| crystal | symmetry | system | method | remark | result |
|---|---|---|---|---|---|
| LaInTeO6 | P-31c | - | r2SCAN | - | rms displacement along one axis at 0 K (La) 0.035 Å; rms displacement along one axis at 0 K (In) 0.034 Å; rms displacement along one axis at 0 K (Te) 0.029 Å; rms displacement along one axis at 0 K (O) 0.057 Å |
| monoclinic Ba3Mn2V4O14F2 | C2/m | - | r2SCAN+U and HSE06 | - | highest polar longitudinal frequency 962 cm-1 |
| hexagonal HoAgSn | P6_3mc | positive charge carriers (holes) | r2SCAN with spin–orbit coupling | The undoped crystal's own electrons and holes change the coefficient by 10 μV/K or more up to 10²⁰ per cm³ at 300 K, up to 10²⁰ at 600 K and up to 10²¹ at 900 K, and the second set's often at heavier doping and lower temperature too. Those values, of which some even have their sign reversed, hang on the overlap, and on giving electrons and holes the same relaxation time. r2SCAN can close a real gap. In the DFT code and without spin-orbit coupling, HSE06 gives these bands no gap | Seebeck coefficient at 300 K (doping 1e+18 per cm³) -14 μV/K; Seebeck coefficient at 300 K (doping 1e+19 per cm³) -14 μV/K; Seebeck coefficient at 300 K (doping 1e+20 per cm³) -14 μV/K; Seebeck coefficient at 300 K (doping 1e+21 per cm³) 8 μV/K |
| orthorhombic CoPO4 (cobalt(III) phosphate) | Pnma | at T = 300 K | r2SCAN+U | - | lattice thermal conductivity (a) 6.8 W/(m K); lattice thermal conductivity (b) 6.2 W/(m K); lattice thermal conductivity (c) 7.2 W/(m K) |
| orthorhombic Ca3AlAs3 | Pnma | - | r2SCAN | - | static dielectric constant 16.5 |
| SbSBr | Pnma | - | r2SCAN+rVV10 | - | mean on site force constant (Sb) 114 N/m; mean on site force constant (S) 122 N/m; mean on site force constant (Br) 44 N/m |
| monoclinic SnO2Se2Cl8 | C2/c | - | r2SCAN+rVV10 | - | mean on site force constant (Sn) 282 N/m; mean on site force constant (O) 243 N/m; mean on site force constant (Se) 359 N/m; mean on site force constant (Cl) 83 N/m |
| huntite (CaMg3(CO3)4) | - | at T = 600 K | r2SCAN | - | frequency below which heat is carried (50%) 114 cm-1; frequency below which heat is carried (90%) 317 cm-1 |
| cubic MnV4Se8 | F-43m | - | r2SCAN and HSE06 | signs depend on the cell's orientation | piezoelectric stress coefficient (e14) 0.05 C/m² |
| SrZrTeO6 | P-31c | - | r2SCAN | - | strongest infrared line 437 cm-1; strongest infrared line's intensity 2146 km/mol; total infrared intensity 6776 km/mol; highest polar longitudinal frequency 720 cm-1 |
| ScGeTaO6 | P42nm | - | r2SCAN | - | rms displacement along one axis at 298 K (Sc) 0.066 Å; rms displacement along one axis at 298 K (Ge) 0.056 Å; rms displacement along one axis at 298 K (Ta) 0.055 Å; rms displacement along one axis at 298 K (O) 0.070 Å |
| Rb4MgCdPb2 | C2/m | at 300 K | r2SCAN | - | cubic forces at classical thermal displacements percent of harmonic 27; four phonon percent of heat carrying phonons scattering 13; tunnelling percent of conductivity 11 |
| monoclinic Na3FeF6 (sodium hexafluoroferrate(III)) | P2_1/c | - | r2SCAN+U and HSE06 | - | static dielectric constant 8.8 |
| AgCu5F12 | P-1 | - | r2SCAN and HSE06 | - | static dielectric constant 5.5 |
| CdBeSe2 | I-42d | at 600 K | r2SCAN | - | lattice thermal conductivity within one 100 nm grain (a) 2.0 W/(m K); lattice thermal conductivity within one 100 nm grain (b) 2.0 W/(m K); lattice thermal conductivity within one 100 nm grain (c) 1.5 W/(m K) |
| monoclinic AgCrZrS4 | P2/m | - | r2SCAN | - | mean on site force constant (Ag) 34 N/m; mean on site force constant (Cr) 152 N/m; mean on site force constant (Zr) 157 N/m; mean on site force constant (S) 126 N/m |